Computed values

Calculations on tricarbonyl(1,3-cyclohexadiene)ruthenium adsorbed on bare Mo(110) (coverage 0.89 per nm², intact) with vdW-DF2 yield a min. d(C–Mo), adsorbate C to surface Mo of 2.18 Å.